Calculated properties

r2SCAN run on Sr2Pt4Ga3Sb [P-4m2] finished: first-neighbor distance r(Pt–Ga) = 2.51 Å, first-neighbor distance r(Pt–Sb) = 2.63 Å, first-neighbor distance r(Sr–Pt) = 3.32 Å
r2SCAN run on Sc₅ZrIr₄ [P4/mmm] finished: first-neighbor distance r(Sc–Ir) = 2.77 Å, first-neighbor distance r(Zr–Zr) = 3.20 Å
r2SCAN run on Zr₃Co₂ [Immm] finished: first-neighbor distance r(Co–Co) = 2.43 Å, first-neighbor distance r(Zr–Co) = 2.47 Å
r2SCAN run on Ca₃Ag₂Si₄ [C2/m] finished: first-neighbor distance r(Si–Si) = 2.28 Å, first-neighbor distance r(Ag–Si) = 2.45 Å, first-neighbor distance r(Ca–Si) = 3.17 Å
r2SCAN run on Ti₂VIr₃ [Pmmm] finished: first-neighbor distance r(V–V) = 2.61 Å, first-neighbor distance r(V–Ir) = 2.64 Å, first-neighbor distance r(Ti–Ir) = 2.66 Å
r2SCAN run on VPtGe [P2₁/m] finished: first-neighbor distance r(Pt–Ge) = 2.50 Å, first-neighbor distance r(V–Ge) = 2.63 Å
r2SCAN run on Ca4Al3Ge [Pmm2] finished: first-neighbor distance r(Al–Al) = 2.61 Å, first-neighbor distance r(Al–Ge) = 2.62 Å, first-neighbor distance r(Ca–Ge) = 3.19 Å, first-neighbor distance r(Ca–Al) = 3.21 Å
r²SCAN+U run on W₁₀O₂₉ [P2/m] finished: first-neighbor distance r(W–O) = 1.75 Å